Fr3InCl6 [R-3c] by r²SCAN+rVV10 => magnetization M 0.0 μB per atom
MgBe3SiC3 [P2_1/m], compare: mixture by RPBE => GGA-RPBE atomic volume 8.76 Å3/atom, RPBE enthalpy of formation ΔH_f at 0 K -0.077 eV atom⁻¹
Li3BiS4 [I-42m] by r²SCANh => calculated minimum direct energy gap 2.08 eV, bandgap calculated with spin–orbit coupling (SOC) 2.01 eV, D_calc 3.33 g/cm³, formation energy ΔE_cp relative to the most competing phases 129 meV atom⁻¹
La6OsCd2 [Immm] by DFT (r2SCAN) => average volume per atom 32 Å3/atom
Ra2AcBiO6 [R-3] by DFT (r2SCAN) => magnetization M 0.0 μB per atom
RbCuCl2 [C2/m] by r²SCAN+rVV10 => D_calc 3.37 g/cm³, formation energy ΔE_cp relative to the most competing phases 76 meV atom⁻¹, atomisation energy per atom 3.30 eV atom⁻¹
Li3TaS4 [I-42m] by r²SCANh => average volume per atom 21 Å3/atom
K2CoTe2 [Ibam], double counting: following, kelvin: 600 by PBEsol+DMFT at 600 K, paramagnetic => DMFT band gap in the paramagnetic phase 2.0 eV, largest persistent on-site moment along one axis in the paramagnetic DMFT solution 2.8 μ_B, largest equal-time local moment along one axis in DMFT 2.86 μ_B
Sr4MnTe5 [R-3m] by DFT (r2SCAN) => max. atomic moment 4.59 μ_B, saturation magnetisation μ_0M_s 0.00 T, magnetic energy difference ΔE = E_other − E_FM (lowest-energy other order) -14 meV per magnetic atom
La2NiInO6 [P-1] by r²SCAN+U => max. atomic moment 1.07 μ_B, saturation magnetisation μ_0M_s 0.09 T, magnetic energy difference ΔE = E_other − E_FM (lowest-energy other order) 8.2 meV per magnetic atom
LuAgF4 [Cm] by hybrid DFT (HSE06) => magnetization M 0.0 μB per atom
NiMn2MoO6 [R3] by r²SCAN+U (remark: the magnetic order is undecided) => magnetization M 0.8 μB per atom
LiMn3Te4 [R-3m] by DFT (r2SCAN) => D_calc 5.80 g/cm³, atomisation energy per atom 3.17 eV atom⁻¹, total density of states (TDOS) at E_F 0.382 per eV per atom
OsSiSe [P21/c] by DFT (r2SCAN) => D_calc 9.88 g/cm³, formation energy ΔE_cp relative to the most competing phases 129 meV atom⁻¹, atomisation energy per atom 5.36 eV atom⁻¹
FeCr4VS8 [P2/m] by DFT (r2SCAN) => formation energy -1.0 eV atom⁻¹
KPrI6 [P2/m] by r²SCAN+rVV10 (remark: 4f moments left out) => magnetization M 0.0 μB per atom
Li2FeO3 [C2/m] by r²SCAN+U => average volume per atom 9 Å3/atom
KCoO2 [I-42d] by DFT-PBEsol => D_calc 3.82 g/cm³, total density of states (TDOS) at E_F 0.29 per eV per atom; vs experiment: KCoO2 (tetragonal, P4/nmm): density 3.65 g/cm³ (powder, directly measured, not X-ray density)
GeAsH4Cl3 [P1] by r²SCAN+D4 => D_calc 2.64 g/cm³
PbEu3S4 [Cmmm] by r²SCAN+rVV10 => average volume per atom 25 Å3/atom
CoFeO3 [R-3] by r²SCAN+rVV10 => D_calc 5.85 g/cm³, formation energy ΔE_cp relative to the most competing phases 54 meV atom⁻¹, atomisation energy per atom 5.20 eV atom⁻¹
Li3FeSiO5 [P1] by PBE+U => max. atomic moment 3.84 μ_B, saturation magnetisation μ_0M_s 0.00 T, magnetic energy difference ΔE = E_other − E_FM (lowest-energy other order) -81 meV per magnetic atom
luzonite Cu3AsS4 by r²SCAN+rVV10 => D_calc 4.57 g/cm³, formation energy ΔE_cp relative to the most competing phases 23 meV atom⁻¹, atomisation energy per atom 3.76 eV atom⁻¹, total density of states (TDOS) at E_F 0.03 per eV per atom; vs experiment: density 4.4 g/cm³ (luzonite)
KMn2Cl6 [I-42m] by r²SCAN+U => average volume per atom 25 Å3/atom